Compound; Symmetry; Method; Result; expt.
Mg4BeCdTe6 (magnesium beryllium cadmium telluride); Cm; r²SCAN; "mass density 4.266 g/cc; mean NN distance 2.658 Å; lattice parameter along the a axis 7.762 Å; b-axis lattice constant 13.46 Å; c-axis lattice parameter 7.336 Å; conventional unit cell angle β 90.06 °"; -
LaSi2 (lanthanum silicide); P6/mmm; r²SCAN; "mass density 4.978 g/cc; mean NN distance 2.669 Å; lattice parameter along the a axis 4.119 Å; c-axis lattice parameter 4.428 Å; average of the 12 shortest interatomic distances from the La site 3.249 Å"; LaSi2 (I41/amd): density 5.14 g/cm³ (X-ray)